| compound | space group | case | theory | remark | mean electron effective mass [electron masses] |
|---|---|---|---|---|---|
| monoclinic C5H3Cl2HgI2Bi | C2/c | - | LDA | - | 1.48 |
| BaHfPb2O6 | F-43m | - | PBEsol | - | 0.36 |
| tetragonal BiInOS2 | P4/nmm | - | r2SCAN+D3(BJ) | - | 0.36 |
| trigonal Yb2O2S | P-3m1 | P = 6 GPa | SG4 | doubtful | 0.63 |
| rhombohedral NbS2H | R3m | - | EV93 | - | 0.79 |
| tetragonal K2CaBr4 | I4/mmm | in the Rb2CaBr4 lattice | LAK | - | 0.42 |
| Be2Cd3SSe4 | I-4m2 | +3% biaxial strain in the (001) plane, other dimensions held | OFR2 | - | 0.13 |
| rhombohedral LaAlP2O6 | R-3m | P = 15 GPa | r2SCAN+D4 | doubtful | 2.79 |
| C5H8Te3 | C2/c | at 6 GPa | LDA | - | 0.26 |
| tetragonal Al4SnGeTe2 | I-4 | uniaxial [110] strain of -1.2% | PBEsol | - | 0.16 |
| monoclinic C14H24Ge2 | C2/m | - | HISS | doubtful | 2.20 |
| SnWO5 | C2 | +3% uniaxial strain along [010], other dimensions held | r2SCAN | - | 1.47 |
| orthorhombic Cs3KRb2O6 | Imm2 | (001) in-plane biaxial strain of +2.4% | r2SCAN | - | 0.63 |
| cubic Zr4Rh4Sb3As | P-43m | - | PBEsol | doubtful | 2.20 |
| ZnAl4Sb4S | R3m | on the lattice of ZnAl4As4S | HSE06 | - | 0.24 |
| rhombohedral MgLa2ZrO6 | R-3 | +1.5% biaxial strain parallel to (0001), zero out-of-plane strain | r2SCAN+rVV10 | - | 2.10 |
| monoclinic Rb2LaLuTe4 | P2/m | - | HSEsol | doubtful | 0.45 |
| Ga2IBr | C2/m | - | vdW-DF-C09 | doubtful | 0.12 |
| monoclinic In5AlP6 | Pm | - | BEEF-vdW | - | 0.07 |
| HfZr3Si2C6 | P3m1 | - | r2SCAN | doubtful | 0.63 |
| monoclinic Ba2Bi2O5 | P21/c | +1.5% uniaxial deformation along [010], cell otherwise fixed | PBEsol | - | 0.59 |
| hexagonal CaCdPH | P63mc | - | PBEsol | - | 0.44 |
| C6H8B2Te4 | P-1 | - | r2SCAN+D3(BJ) | - | 1.72 |
| triclinic BaSrGa4O8 | P1 | - | r2SCAN | - | 0.37 |